{"compound": "silver adatom on vanadium (110)", "method": "DFT (PBEsol)", "distance to the nearest V atom (at the easiest hop's saddle) [Å]": 2.58, "height above the clean surface's outermost atom (at the easiest hop's saddle) [Å]": 2.15, "Bader charge (at the easiest hop's saddle) [e]": -0.39, "magnitude of its Hirshfeld spin moment (at the easiest hop's saddle) [μB]": 0.00}